Computed values

BaTiH4 in R-3m, No. 166 was studied in BLYP, where its density of states within about 0.2 eV of the Fermi energy equals 0.547 states/eV per atom.
Within HSE06, TaRhNiZn in I-4m2, No. 119 is found to have a density of states within about 0.2 eV of the Fermi energy of 0.108 states/eV per atom.
Within r2SCAN, a (110)-oriented surface of Ba2Zn in I4/mmm, No. 139 (5.7 Å thick layer) is found to have a density of states within about 0.2 eV of the Fermi energy of 1.179 states/eV per atom.
A (10-10)-oriented surface of MAX-phase Ti2GaC (7.9 Å thick layer) was studied in HSE06 (remark: doubtful), where its density of states within about 0.2 eV of the Fermi energy equals 0.436 states/eV per atom.
TiTa2Mo in Immm was studied in HISS+SOC, where its density of states within about 0.2 eV of the Fermi energy equals 0.808 states/eV per atom and its average band velocity magnitude at E_F equals 4.362 10⁵ m/s.
The (100) surface of YPt5Al2 in I4/mmm (10.2 Å film) was studied in PBEsol, where its density of states within about 0.2 eV of the Fermi energy equals 0.402 states/eV per atom.
A (10-10)-oriented surface of TaIrRh in P6_3/mmc, No. 194 (15.2 Å thick layer) was studied in HSE06, where its density of states within about 0.2 eV of the Fermi energy equals 0.463 states/eV per atom.
Within r2SCAN+rVV10, a (100)-oriented surface of MgPt2In in I4/mmm, No. 139 (6.2 Å thick layer) is found to have a density of states within about 0.2 eV of the Fermi energy of 0.406 states/eV per atom.